Simulation summary

compound & system & theory & remark & result \\
\hline
wurtzite Al$_{0.67}$Sc$_{0.33}$N alloyed with La at 8.33% of the cation sites & stress-free, one Al$_{28}$Sc$_{16}$La$_{4}$N$_{48}$ SQS, homogeneous ferroelectric reversal along the path through the layered-hexagonal nonpolar reference & PBEsol & not checked against measurements & ferroelectric switching energy barrier 113.9 meV per formula unit; ΔE between final and initial polarization states, E$_{final}$ − E$_{initial}$, with dopants kept on their original sites 10.7 meV per formula unit; c-axis spontaneous polarization, half the polarization change on switching 102.5 μC/cm² \\
the gas-phase reaction Ti(NiPr2)(OMe)3 → Ti(OMe)3 + NiPr2 & - & r2SCAN-D4//PBE0-D3(BJ) & not checked against measurements & bond dissociation energy at 298 K (as an enthalpy) 292.0 kJ/mol \\
CrB-type tantalum monoboride & cell edges c, a, b in order of increasing length & PBEsol + Boltzmann transport with electron-phonon scattering & the same calculation in r2SCAN missed its lab check & ρ$_{a}$(295 K), phonon-limited 10.8 μΩ-cm; phonon-limited electrical resistivity along b at 295 K 7.63 μΩ-cm; ρ$_{ph}$ along the c axis at 295 K 7.29 μΩ-cm; electron-phonon resistivity ρ$_{e}$-ph at 295 K (inverse of the orientationally averaged conductivity) 8.32 μΩ-cm; electron mean free path λ at 295 K, from the ρλ product and the phonon-limited resistivity 17.0 nm \\
bare NiAl(110) & intact adsorbed HNMe2, coverage 1.08 per nm² & r2SCAN on r2SCAN+rVV10 geometries & - & work function after adsorption 3.61 eV \\
dissociative electron capture by gaseous HNC to give CN⁻ and atomic hydrogen & parent molecule: hydrogen isocyanide & PBE0-D3(BJ)//ωB97X-D3(BJ) & not checked against measurements & reaction threshold energy from thermochemistry at 0 K 0.95 eV \\
the reaction CH3CH2C(O)CHCHCHCH* + O* → CH3CH2C(O)CHCHCHC* + OH* on Ru(0001) & - & optB88-vdW//rev-vdW-DF2 & not checked against measurements & ΔE of reaction with adsorbates at infinite separation 0.42 eV \\
gas-phase dissociation WCl5(SMe) → WCl5 + SMe & - & ωB97M-V//ωB97X-D3(BJ) & not checked against measurements; far from the other functionals & ΔE$_{diss}$(0 K) 1.14 eV \\
clean amorphous Al$_{2}$O$_{3}$ surface & reaction Al(CF3COO)2* + CF3COOH(g) → Al(CF3COO)3* + H* (on O) at a top Al atom (originally bonded to 3 O), A = 1.11 nm² per surface cell & HSE06-D3(BJ)//r2SCAN+rVV10 & not checked against measurements; crowded by its periodic images; one patch of a glass that a learned potential made & ligand-uptake reaction energy -1.73 eV \\
a free-standing (110) film of 3 cation layers cut from non-polar orthorhombic (Pbcn) Hf0.5Zr0.5O2 & indexed on a 5.0 × 5.7 × 5.2 Å cell, Hf and Zr in alternate planes, bare & one-shot HSE06 on r2SCAN+rVV10 orbitals and geometries & not checked against measurements; the k-mesh can miss a band edge & ionisation energy I (mean of top and bottom faces) 7.46 eV; electron affinity averaged over both surfaces 1.65 eV; calculated band gap (counting any surface states) 5.8 eV \\
SiH(CH$_{3}$)$_{3}$(ads) → SiH(CH$_{3}$)$_{2}$(ads) + CH$_{3}$(ads) on Mo(110) & - & optB88-vdW//rev-vdW-DF2 & the same calculation in rev-vdW-DF2 missed its lab check; it probably has a faster way to split & activation barrier relative to the adsorbed reactant 0.88 eV; saddle-point energy with respect to the gaseous reactant 0.39 eV \\
gaseous VMe4 & name: tetramethylvanadium & ωB97M-V without VV10//ωB97X-D3(BJ) & - & electric dipole moment 0.00 D \\
Al-for-Ni substitution at the coincidence-type interphase boundary between (110)-oriented NiAl and (0001)-oriented Ru & one antisite per 0.93 nm² of interface, 8:15 surface-cell match, rotation angle 30°, Ru under -0.2% and -2.2% in-plane strain & PBEsol & the same calculation in r2SCAN missed its lab check; an idealized interface, with no sites tried inside the Ru; the conductor would break within itself first & antisite-induced change in work of separation (Rice–Wang, per atom, antisite on the Ru fracture surface, negative if embrittling) 0.37 eV \\